Computed values

1. noncrystalline SiO2 with a mixed termination of Me3SiO (2.1 per nm²) and OH (2.1 per nm²), etch step (*O)3Si(OSi(CH3)3) + H2O(g) → (*O)2Si(OH)(OSi(CH3)3) + *OH (H2O breaking the Si-O back bond), scission of the 1.65 Å bond at the Si with starting Si-O bonds of 1.59, 1.61, 1.65 and 1.65 Å, in-plane cell area 1.45 nm²: transition-state theory on HSE06-D3(BJ)//r2SCAN+rVV10 (remark: r2SCAN+rVV10 missed its lab check on barriers; one patch of a glass that a learned potential made; one site of one small amorphous model) decadic logarithm of the barrier-crossing frequency per vacant site in s⁻¹ from the gas at 1 Torr and 25 °C -14.4, decadic logarithm of the barrier-crossing frequency per vacant site in s⁻¹ from the gas at 1 Torr and 250 °C -7.6, decadic logarithm of the barrier-crossing frequency per vacant site in s⁻¹ from the gas at 1 Torr and 600 °C -3.9, log₁₀[k(25 °C)/s⁻¹] for reaction from the adsorbed complex -9.2, log₁₀[k(250 °C)/s⁻¹] for reaction from the adsorbed complex -0.6, log₁₀[k(600 °C)/s⁻¹] for reaction from the adsorbed complex 3.9
2. Ge(111), with one H on each top Ge atom, reaction Ge-H* + AlMe3 → Ge-AlMe2* + CH4 (ligand exchange on a hydrogen-ended surface), 1.25 nm² cell: transition-state theory on RPBE//r2SCAN+rVV10 (remark: not checked against measurements) log10 of the number of barrier crossings per second per free site from the gas at 1 Torr, 100 °C -15.7, log10 of the number of barrier crossings per second per free site from the gas at 1 Torr, 200 °C -12.4, log10 of the number of barrier crossings per second per free site from the gas at 1 Torr, 300 °C -10.2, log10 of the number of barrier crossings per second per free site from the gas at 1 Torr, 400 °C -8.7